{"compound": "YAlSi", "space_group": "No. 109", "method": "LDA", "theoretical E_gap [eV]": 0.0}
{"compound": "Ta3Mo", "space_group": "No. 51", "system": "(001)-oriented surface, 9.2 Å film", "method": "HSE06", "theoretical E_gap [eV]": 0.0}
{"compound": "Pb5Cd2Se2Te5", "space_group": "No. 8", "system": "point defect P_Te (site 2 of 5), 1 in 15", "method": "PBEsol", "theoretical highest occupied to lowest unoccupied eigenvalue gap [eV]": 0.000}
{"compound": "Sc2TaNbO8", "space_group": "No. 5", "system": "point defect V_Sc^× (site 1 of 2), 24-atom cell, from the pure elements", "method": "HSE06", "E_form [eV]": 15.2}